DFT results

Q: What does DFT (PBEsol) give for InAl3N4 (space group R3m) (+2.4% biaxial strain in the (0001) plane)?
A: The lattice constant a is 3.270 Å, the c-axis lattice parameter is 31.33 Å, the calculated density is 4.324 g/cm^3, the mean NN distance is 1.921 Å, the shortest In–neighbor distance in the first coordination shell is 2.083 Å and the longest In–X distance (X = first-shell neighbor) is 2.176 Å.